DFT results

Sr4Ga8Ge15 (R3) was studied in r2SCAN+rVV10, where its ρ equals 5.46 g cm⁻³, its energy above the lowest-energy combination of other phases equals -6 meV atom⁻¹ and its cohesion energy equals 3.78 eV atom⁻¹. In experiments on Sr4Ga8Ge15 (type-I clathrate, Pm-3n), the density is 5.36 g/cm³. Within DFT-r2SCAN, ReSi2 (P6222) is found to have a ρ of 10.25 g cm⁻³, an energy above the lowest-energy combination of other phases of 336 meV atom⁻¹, a cohesion energy of 5.68 eV atom⁻¹ and a N(EF) of 0.29 per eV per atom. In the lab, ReSi2 (phase not stated) shows a density of 10.71 g/cm³ (X-ray). Within DFT-r2SCAN, orthorhombic ScAl4N5 (Cmc21, orthorhombic) (nonmagnetic calculation) is found to have a ρ of 3.34 g cm⁻³ and a cohesion energy of 5.89 eV atom⁻¹. ZnNi4O8 (Imm2) was studied in r2SCAN+U, where its ρ equals 5.43 g cm⁻³ and its energy above the lowest-energy combination of other phases equals 78 meV atom⁻¹. Within r2SCAN+U, tetragonal NiPd4O5 (P42/m, tetragonal) is found to have a ρ of 7.70 g cm⁻³ and an energy above the lowest-energy combination of other phases of 30 meV atom⁻¹. Within r2SCAN+U, rhombohedral Mg3CoO4 (R-3m, rhombohedral) is found to have a ρ of 4.33 g cm⁻³ and an energy above the lowest-energy combination of other phases of 6 meV atom⁻¹. Within DFT-r2SCAN, triclinic Cs2CuVTe3S (P-1, triclinic) is found to have a ρ of 4.53 g cm⁻³, an energy above the lowest-energy combination of other phases of 14 meV atom⁻¹ and a cohesion energy of 3.36 eV atom⁻¹. monoclinic Zr3BeB5 (P2/m, monoclinic) was studied in DFT-r2SCAN, where its ρ equals 5.79 g cm⁻³, its energy above the lowest-energy combination of other phases equals 5 meV atom⁻¹, its cohesion energy equals 6.70 eV atom⁻¹ and its N(EF) equals 0.18 per eV per atom.